DFT results

Crystal & System & Method & Distance from the Ga atom to its nearest neighbour, Se (charge +1) [Å] & Displacement of the Ga atom from the lattice site (charge +1) [Å] \\
\hline
hexagonal CdSe & Ga substituting for Cd & r2SCAN+rVV10 & 2.44 & 0.01 \\